DFT results

cubic BAs [F-43m], -3% uniaxial strain along [001]
functional: PBEsol+D3
energy relative to the unstrained structure: 9.275 meV/atom
longitudinal stress in uniaxial tension (+) or compression (−): -7.094 GPa

ordered Sn0.25Si0.75 [P-3m1, no. 164], cell parameters taken from GeSi3
functional: DFT (LDA)
mean density of states in a window of roughly ±0.2 eV centred on E_F: 0.138 states/eV per atom

CuCaSb [P6_3/mmc, no. 194], cell parameters taken from CaCuAs
functional: DFT-r2SCAN
remark: without LO-TO splitting
highest optical phonon frequency at Γ: 289 cm⁻¹

ordered Mg0.75Cd0.25Se [Cmmm, no. 65]
functional: SevenNet-0 (machine-learned potential)
V/N: 21.7 Å^3/atom

Sn2Au2LaBa [P-3m1, no. 164]
functional: DFT-PBEsol
E_form: -0.81 eV/atom

Ag3Rh3Mo2 [Amm2, no. 38]
functional: DFT-PBEsol
ρ(300 K): 61.1 μΩ cm

Sb3Ga2PAs4 [Imm2, no. 44]
functional: DFT-HSE06
mean density of states in a window of roughly ±0.2 eV centred on E_F: 0.226 states/eV per atom

AlSBr [Pmn2_1, no. 31], cell parameters taken from GaSBr
functional: rVV10
remark: without LO-TO splitting
highest optical phonon frequency at Γ: 451 cm⁻¹

Ca2Ta2O7 [Fd-3m], at 2.5 GPa
functional: r²SCANh
theoretical direct gap E_g,dir: 3.574 eV

AlCu2Ti [Fm-3m, no. 225], -3% [110] uniaxial strain
functional: DFT-HSE06
min. optical phonon freq. at Γ (imag. as negative): 144.0 cm⁻¹

Nb5HfC3N3 [P3m1, no. 156]
functional: MACE-MPA-0 (machine-learned potential)
V/N: 11.3 Å^3/atom

Cd4ZnS4Te [Imm2]
functional: DFT-PBEsol
remark: without LO-TO splitting
highest optical phonon frequency at Γ: 284 cm⁻¹

CuRbS [P6_3/mmc, no. 194]
functional: HSE03
remark: without LO-TO splitting
highest optical phonon frequency at Γ: 222 cm⁻¹

TiPbSc2O6 [R3, no. 146], +3.6% biaxial strain parallel to (0001)
functional: DFT-PBEsol
min. optical phonon freq. at Γ (imag. as negative): 67.58 cm⁻¹
mean clamped-ion dielectric constant: 6.239
mean long-wavelength refractive index: 2.498
optical birefringence (extraordinary minus ordinary): -0.132

In2Sc4Y2PN [I4/mmm, no. 139]
functional: DFT-PBEsol
E_form: -0.98 eV/atom

PdPtHfMg [F-43m, no. 216]
functional: r²SCAN+D3(BJ)-ATM
V/N: 16.8 Å^3/atom

Y2InSc2N5 [C2/m, no. 12]
functional: DFT-PBEsol
transverse elastic wave velocity in the polycrystal: 4.476 km s⁻¹
θ_D from elastic constants: 632.3 K

CdFr2Te2 [Ibam, no. 72]
functional: DFT-r2SCAN
V/N: 48.3 Å^3/atom

In2LiAuO4 [P-6m2, no. 187], external pressure of 4 GPa
functional: DFT-PBEsol
remark: without LO-TO splitting
highest optical phonon frequency at Γ: 899 cm⁻¹

Fe2Si (diiron silicide) [P-3m1, no. 164], under biaxial strain of +1% in the (0001) plane, other dimensions fixed
functional: DFT (LDA)
net magnetization: 0.64 μ_B/atom

NaLi2Se8S [Imm2]
functional: DFT-r2SCAN
mean S NN distance: 2.172 Å

HfCaN2 [I-42d, no. 122]
functional: DFT-PBEsol
compression modulus: 84 GPa

SnZr3 [I4/mmm]
functional: DFT-r2SCAN
min. optical phonon freq. at Γ (imag. as negative): 127.9 cm⁻¹

Ge2Sn5C [Pmm2, no. 25]
functional: DFT-HSE06
remark: without LO-TO splitting
highest optical phonon frequency at Γ: 556 cm⁻¹

Co2FeLa [R-3m, no. 166]
functional: DFT-PBEsol
min. optical phonon freq. at Γ (imag. as negative): 72.89 cm⁻¹

Sc3MgO [Pm-3m, no. 221], under +3% shear between [110] and [001]
functional: DFT-HSE06
remark: without LO-TO splitting
highest optical phonon frequency at Γ: 407 cm⁻¹

GePb2C2Sn [I-4m2, no. 119]
functional: HISS
remark: without LO-TO splitting
highest optical phonon frequency at Γ: 622 cm⁻¹

Ta6GeSi2 [P-62m]
functional: DFT-HSE06
theoretical E_gap: 0.00 eV

TiSi4C5 [P3m1]
functional: DFT-HSE06
theoretical E_gap: 1.68 eV

CrY2N [R-3m, no. 166], +3% biaxial strain parallel to (0001)
functional: rSCAN
V/N: 21.3 Å^3/atom

CrAu5 [C2/m]
functional: DFT-r2SCAN
remark: not the ground state
V/N: 17.2 Å^3/atom

Pd4Se [P-421c], +1.2% uniaxial strain along [001]
functional: PET-OMAD-S (machine-learned potential)
V/N: 15.4 Å^3/atom